DFT results

scandium rhodium arsenide Sc6RhAs2 in No. 189, (10-10)-oriented surface, 19.0 Å thin film by r²SCAN => computed bandgap energy 0.00 eV
Ga2 In1 Se1 Te2 in No. 8 by r²SCAN => computed bandgap energy 1.29 eV
Ca-Au-Ga compound Ca2AuGa in No. 123, (110)-oriented surface, 5.0 Å thin film by HISS+SOC => computed bandgap energy 0.00 eV
Au-Ag-Cu compound Au5Ag2Cu in No. 139, (100)-oriented surface, 10.0 Å thin film by HSE => computed bandgap energy 0.00 eV
(11-20)-oriented Ga1 Hg1 Sb1 Te1 surface in No. 160, 11.1 Å thin film by HSE => computed bandgap energy 1.23 eV
silver monochloride in No. 136 by HSE => computed bandgap energy 2.62 eV [experiment: AgCl (Fm-3m): band gap = 3.2 eV (indirect)]
chromium gallium sulfide CrGaS3 in No. 36 by PBE0-1/3 => computed bandgap energy 3.22 eV
Mg3ZnAl in C2/m, (001) surface, 8.3 Å film by HSE => computed bandgap energy 0.00 eV
vanadium chromium iron silicide VCrFeSi in No. 216, (110)-oriented surface, 6.0 Å thin film by r²SCAN (remark: doubtful) => computed bandgap energy 0.00 eV
silver chromium gallium fluoride Ag2CrGaF8 in No. 65 by HSE => computed bandgap energy 4.04 eV
tantalum niobium tungsten silicide TaNb2W2Si10 in No. 69, (010)-oriented surface, 8.0 Å thin film by rMGGAC => computed bandgap energy 0.00 eV
Ga2Al3As5 in Cm, (010) surface, 6.0 Å film by r2SCAN+D3(BJ) => computed bandgap energy 0.59 eV